Crystal, Case, Method, Remark, "Reactive chemisorption energy, gas-phase reference (negative = exothermic) [eV]"
W(CO)6 on aminated monoclinic HfO2(001) bearing 3.8 nm⁻² bridging NH2 and 3.8 nm⁻² bridging OH, "coverage 0.95 per nm², reacted: WC6H2NO6 (with NH2 from the surface, on Hf)", rev-vdW-DF2//r2SCAN+rVV10, "not checked against measurements; the surface is metastable, as it has a lower form; other products may be lower", -0.70